First-principles data

Formula; Symmetry; Case; Theory; Result
monoclinic Ti2Pd5; No. 15; (001) surface plane, 3.5 Å thick layer; r2SCAN; "average nearest-neighbor distance 2.368 Å; film thickness measured between the outermost atomic centers 2.870 Å; closest atom–atom distance 2.276 Å"
monoclinic InGa5Te4S2; No. 8; sheet, 1-layer slab; r2SCAN+D3(BJ); "average nearest-neighbor distance 2.485 Å; thickness t measured between outermost atomic centres 5.697 Å; cell length a 3.972 Å; lattice parameter b 22.74 Å"
tetragonal BaYCo4P4; No. 123; (101) surface plane, 10.6 Å thick layer; PBEsol; "average nearest-neighbor distance 2.316 Å; film thickness measured between the outermost atomic centers 9.778 Å; closest atom–atom distance 2.078 Å"
tetragonal HfPd2Ag; No. 123; (110) surface plane, 9.6 Å thick layer; r2SCAN; "average nearest-neighbor distance 2.705 Å; film thickness measured between the outermost atomic centers 7.575 Å; closest atom–atom distance 2.658 Å"